Calculated properties

## In2GaAlN4 (P3m1), P3m1 order with 30% unlike pairs
LDA results
remark: doubtful: it includes the strain energy of another functional's geometry
ΔE relative to the P3m1 ordered structure (40% unlike pairs): 1.807 meV/atom

## Cd4S2SeTe (P3m1), P3m1 order with 10% unlike pairs
PBE+D3(BJ) results
remark: doubtful: it includes the strain energy of another functional's geometry
ΔE relative to the P3m1 ordered structure (40% unlike pairs): -3.376 meV/atom

## ordered SnSSe₀.₅Te₀.₅ (P3m1), P3m1 order with 10% unlike pairs
PBEsol+D3 results
remark: doubtful: it includes the strain energy of another functional's geometry
ΔE relative to the P3m1 ordered structure (40% unlike pairs): 2.336 meV/atom

## ordered In₀.₅Al₀.₅YN₂ (P3m1), P3m1 order with 10% unlike pairs
rSCAN results
remark: doubtful: it includes the strain energy of another functional's geometry
ΔE relative to the P3m1 ordered structure (40% unlike pairs): -11.10 meV/atom

## ordered Mg₀.₅Cd₀.₂₅Zn₀.₂₅O (P3m1), P3m1 order with 20% unlike pairs
MACE-MPA-0+D3(BJ) (machine-learned potential) results
ΔE relative to the P3m1 ordered structure (40% unlike pairs): 4.745 meV/atom

## ordered Ta₀.₅Nb₀.₅MoC (P3m1), P3m1 order with 30% unlike pairs
AM05 results
remark: doubtful: it includes the strain energy of another functional's geometry
ΔE relative to the P3m1 ordered structure (40% unlike pairs): 4.459 meV/atom

## Ga2InAlP4 (P3m1), P3m1 order with 30% unlike pairs
PBE+D4 results
remark: doubtful: it includes the strain energy of another functional's geometry
ΔE relative to the P3m1 ordered structure (40% unlike pairs): -1.746 meV/atom

## S1 Se1 Sn1 (P3m1), P3m1 order with 10% unlike pairs
r2SCAN+D3(BJ) results
ΔE relative to the P3m1 ordered structure (40% unlike pairs): -1.513 meV/atom